Simulation summary

With r2SCAN+rVV10 with HSE06 band edges, we obtain for R-3m KNdS2(10-14) on F-43m InP(110) (remark: 4f levels left out) a barrier height for holes going from the film to the substrate of -1.15 eV and a barrier height for electrons going from the substrate to the film of 0.543 eV.
Calculations on cubic GeTe(100) covered by orthorhombic BaBr2(001) with r2SCAN+rVV10 with HSE06 band edges yield a barrier height for holes going from the film to the substrate of -2.44 eV and a barrier height for electrons going from the substrate to the film of 2.47 eV.
With r2SCAN+rVV10, we obtain for a Ni(001)/rock salt-structured LiF(001) stack an interfacial distance of 2.38 angstrom.
Calculations on the (01-15) surface of CdAlBiTe [R3m] with r2SCAN (remark: may be polar) yield a surface energy per unit area of 0.46 J m-2.
With r2SCAN+rVV10, we obtain for α-Al(100) deposited on rhombohedral Ba3Nb2O8(01-12) (remark: this method failed a lab check: work of separation) a work of separation (WoS) of 0.765 J m-2.
With r2SCAN+rVV10, we obtain for cubic CsPbBr3(100) deposited on tetragonal SrTiN2(001) a work of separation (WoS) of 0.676 J m-2, a minimum interfacial distance of 2.34 angstrom and a dipole-induced potential shift at the interface of 2.32 eV.
Calculations on orthorhombic BaPd(010)/tetragonal CdAs2(110) with r2SCAN+rVV10 with HSE06 band edges (remark: this method failed a lab check: a barrier's change between two metals on one substrate) yield an electron Schottky barrier of 0.0241 eV and a hole Schottky barrier of 0.885 eV.
With r2SCAN+rVV10 with HSE06 band edges, we obtain for hexagonal Nd2O3(0001) covered by hexagonal InGaO3(0001) (remark: 4f levels left out) a barrier height for holes going from the film to the substrate of -1.90 eV and a barrier height for electrons going from the substrate to the film of -3.88 eV.
With r2SCAN+rVV10 with HSE06 band edges, we obtain for hexagonal NbN(10-10)/rhombohedral LiNbO3(11-20) (remark: this method failed a lab check: a barrier's change between two metals on one substrate) an electron Schottky barrier of 1.71 eV and a hole Schottky barrier of 3.33 eV.
Calculations on the β-Ga2O3/β-Ga1.75In0.25O3 heterojunction (substrate: β-Al0.5Ga1.5O3(010)) with a dielectric-dependent hybrid with spin–orbit coupling yield a barrier height for electrons going from the first layer to the second layer of -0.259 eV, a theoretical Eg(first layer) of 5.16 eV and a theoretical Eg(second layer) of 4.89 eV.
Calculations on hexagonal Co(0001) deposited on cubic CdS(110) with r2SCAN+rVV10 (remark: this method failed a lab check: work of separation) yield a work of separation (WoS) of 1.55 J m-2.
Calculations on P-3m1 PtS2(0001) on R-3 BaSnF6(11-20) with r2SCAN+rVV10 with HSE06 band edges yield a barrier height for holes going from the film to the substrate of 5.08 eV and a barrier height for electrons going from the substrate to the film of -1.48 eV.
With r2SCAN+rVV10, we obtain for cubic SrHg(100) deposited on tetragonal InPS4(100) a minimum interfacial distance of 2.81 angstrom and a dipole-induced potential shift at the interface of -2.28 eV.
Calculations on the β-In0.5Al1.5O3/β-Ga1.75In0.25O3 heterojunction (substrate: β-In0.5Al1.5O3(001)) with a dielectric-dependent hybrid with spin–orbit coupling (remark: this method failed a lab check: barrier for holes) yield a barrier height for holes going from the first layer to the second layer of -0.295 eV.
With HSE06 with spin–orbit coupling, we obtain for Ge/Si on Si(001) a barrier height for electrons going from the first layer to the second layer of -0.392 eV, a barrier height for holes going from the first layer to the second layer of 1.06 eV, a theoretical Eg(first layer) of 0.455 eV and a theoretical Eg(second layer) of 1.12 eV. In the lab, the interface of Ge with Si shows a valence band offset of 0.17 eV (in size, Ge grown on crystalline Si, Ge likely amorphous, synchrotron photoemission). In the lab, the interface of Ge with Si (amorphous) shows a conduction band offset of 0.5 eV (Si's edge is the higher, film, a-Si/a-Ge, from optical gaps and measured zero valence offset).
With r2SCAN+rVV10, we obtain for I4/mmm ZrAl3(001) on Pnma SrZrO3(010) a minimum interfacial distance of 1.91 angstrom and a dipole-induced potential shift at the interface of 1.62 eV.
Calculations on cubic RuS2(100) covered by cubic GaP(100) with r2SCAN+rVV10 with HSE06 band edges yield a barrier height for holes going from the film to the substrate of 0.669 eV and a barrier height for electrons going from the substrate to the film of 1.13 eV.
Calculations on trigonal TiTe2(0001) deposited on half-Heusler YPtSb(110) with r2SCAN+rVV10 yield a minimum interfacial distance of 2.71 angstrom and a dipole-induced potential shift at the interface of 1.21 eV.
With r2SCAN, we obtain for the (100) surface of trirutile Ta2VO6 a surface energy per unit area of 1.42 J m-2.
Calculations on F-43m GaAs(110) on R-3m RbLaS2(10-11) with r2SCAN+rVV10 yield a work of separation (WoS) of 0.384 J m-2, a minimum interfacial distance of 2.35 angstrom and a dipole-induced potential shift at the interface of 1.57 eV.
Calculations on ordered Hf0.5Ti0.5N [R-3m] (temperature: 1600) with PET-MAD, by classical dynamics yield a mean linear thermal expansion coefficient from 300 to 1600 K by molecular dynamics with a universal interatomic potential of 9.3 ×10⁻⁶ K⁻¹.
With r2SCAN, we obtain for SrAuGa [Imm2] a shear modulus of 23 GPa and a Young's modulus of 61 GPa.
Calculations on P-62m Pd2Si(0001) on P21/c TlAsS2(10-1) with r2SCAN+rVV10 (remark: this method failed a lab check: work of separation) yield a work of separation (WoS) of 0.924 J m-2.
Calculations on a Pt(111)/rhombohedral perovskite-structured LaAlO3(10−14) stack with r2SCAN+rVV10 (remark: this method failed a lab check: a work of adhesion's change between two substrates) yield an interfacial cleavage energy of 1.36 J m-2, a Wad (capped at 2γ_metal) of 1.36 J m-2 and a Young contact angle θY of 111 °.
With r2SCAN+rVV10 with HSE06 band edges, we obtain for a V(110)/HfO2(110) (polar orthorhombic hafnia type) stack an electron Schottky barrier of 1.51 eV.
With r2SCAN+rVV10, we obtain for cubic ScPd3(110) deposited on hexagonal InN(11-20) (remark: this method failed a lab check: work of separation) a work of separation (WoS) of 2.38 J m-2.
With an estimate of the branch point (r2SCAN), we obtain for BeSe [P63/mmc] an E_CNL − EV of 0.43 eV.
With r2SCAN, we obtain for the Mo3Al–amorphous Al2O3 interface (remark: a learned potential made the glass; this method failed a lab check: effective work function on HfO₂) an effective work function of 3.85 eV.
Calculations on hexagonal Re(10-10) deposited on tetragonal InGaSb2(100) [zincblende (110)] with r2SCAN+rVV10 yield a minimum interfacial distance of 2.56 angstrom and a dipole-induced potential shift at the interface of 0.448 eV.
Calculations on the InP/InP0.875As0.125 heterojunction (substrate: InP(110)) with HSE06 with spin–orbit coupling yield a barrier height for electrons going from the first layer to the second layer of -0.0416 eV, a barrier height for holes going from the first layer to the second layer of -0.0986 eV, a theoretical Eg(first layer) of 1.38 eV and a theoretical Eg(second layer) of 1.24 eV.
With r2SCAN+rVV10, we obtain for cubic ScSb(100) deposited on cubic ScPt(110) a work of separation (WoS) of 1.62 J m-2, a minimum interfacial distance of 2.69 angstrom and a contact potential difference of 0.558 eV.
With r2SCAN+rVV10, we obtain for cubic Ir(110) deposited on cubic La2O3(110) (remark: this method failed a lab check: work of separation) a work of separation (WoS) of 2.24 J m-2.